First-principles data

formula & space group & case & method & computed band gap [eV] \\
\hline
Li2AuSb & F-43m & - & GGA-PBEsol & 0.00 \\
YScTa$_2$Ir$_4$Sb$_4$ & P2$_1$ & 2:2 superlattice & HSE & 1.50 \\
ordered Hf$_{0.5}$Ti$_{0.5}$Cr$_2$ & F$\bar{4}$3m & 1:1 superlattice & HISS & 0.00 \\
lead tin selenide PbSnSe$_2$ & - & two-dimensional crystal, bilayer, twist angle 180°, Pb above subsurface Se & LDA & 0.00 \\